Simulation summary

zircon-type HfSiO₄, tin at the silicon position (Sn_Si) by r²SCAN => Bader charge of the Sn atom in charge state 0 2.49 e, Bader charge of the Sn atom in charge state -2 1.44 e
uncovered (110) surface of SnO₂ in the rutile structure, top Sn atom (originally bonded to 5 O) carrying 3 CH3COO (the surface has 3 H on its O atoms), 1.29 nm² cell by r²SCAN+rVV10 (remark: a state may be metastable; sensitive to the slab's thickness) => Sn Bader charge 2.57 e, combined Bader charge of the ligands -2.00 e, outward displacement of the Sn atom 1.27 Å, shortest Sn-surface bond distance, d_min 2.13 Å, number of remaining Sn–surface bonds 4
vacancy–substitutional complex V_S–Sn_Mo in a freestanding 2H-MoS₂ sheet by HSE06 (remark: such sites, shapes and spins missed their lab check) => Bader charge of the Sn atom in charge state -1 1.21 e, μ_spin, net, at charge -2 0.0 Bohr magnetons, separation between the Sn atom and its closest neighbour, S, for q = -2 2.56 Å, Bader charge of the Sn atom in charge state -2 1.24 e
HfO₂ (P4₂/nmc), tin at the hafnium position (Sn_Hf) by r²SCAN (remark: this charge state isn't settled) => Bader charge of the Sn atom in charge state +2 2.58 e
SnF4(001), top Sn atom (originally bonded to 6 F) carrying 1 Me2amd (the surface has 1 F fewer; Me2amd = N,N'-dimethylacetamidinate), 1.65 nm² cell by r²SCAN+rVV10 => Sn Bader charge 2.65 e, combined Bader charge of the ligands -0.26 e, outward displacement of the Sn atom 0.43 Å, shortest Sn-surface bond distance, d_min 2.13 Å, number of remaining Sn–surface bonds 4
H-covered diamond(111), neutral Sn atom on C's site, 0.88 nm² cell by r²SCAN+rVV10 (remark: charges from the smooth valence density) => Bader charge of the Sn atom (in the eighth atomic layer) 1.68 e
h-BN (P63/mmc), Sn on B's site by r²SCAN+rVV10 => Bader charge of the Sn atom in charge state +1 2.20 e, Bader charge of the Sn atom in charge state 0 1.66 e, Bader charge of the Sn atom in charge state -1 1.22 e
rhombohedral YOF, tin at the yttrium position (Sn_Y) by r²SCAN => Bader charge of the Sn atom in charge state +1 2.55 e, Bader charge of the Sn atom in charge state -1 1.50 e
AlN, tin at the aluminum position (Sn_Al) by r²SCAN => Bader charge of the Sn atom in charge state +1 2.06 e, Bader charge of the Sn atom in charge state -1 1.06 e
α-GeTe (R3m), Sn on Ge's site by r²SCAN+rVV10 => Bader charge of the Sn atom in charge state 0 0.64 e
rhombohedral InSe, tin at the selenium position (Sn_Se), on the 3a site with 3 In neighbours at a mean 2.65 Å by r²SCAN+rVV10 (remark: this charge state isn't settled) => Bader charge of the Sn atom in charge state 0 0.04 e
2H-WSe₂, tin at the selenium position (Sn_Se) by r²SCAN+rVV10 (remark: this charge state isn't settled) => Bader charge of the Sn atom in charge state 0 0.41 e
Al₇BN₈ (Cm), tin at the aluminum position (Sn_Al), an ordered alloy, on the 4b site with 4 N neighbours at a mean 1.90 Å by r²SCAN => Bader charge of the Sn atom in charge state +1 2.03 e, Bader charge of the Sn atom in charge state 0 1.55 e, Bader charge of the Sn atom in charge state -1 1.03 e
tetragonal PbTiO3 (P4mm), Sn on Ti's site by r²SCAN => Bader charge of the Sn atom in charge state 0 2.54 e
cubic dysprosia, Dy-site Sn, lattice site of multiplicity 8 and Wyckoff letter a, bonded to 6 O, bond lengths averaging 2.28 Å by r²SCAN => Bader charge of the Sn atom in charge state +1 2.52 e, Bader charge of the Sn atom in charge state -1 1.40 e
ZnTe, tin at the tellurium position (Sn_Te) by r²SCAN+rVV10 => Bader charge of the Sn atom in charge state +1 0.06 e, Bader charge of the Sn atom in charge state -1 -0.17 e, Bader charge of the Sn atom in charge state -2 -0.23 e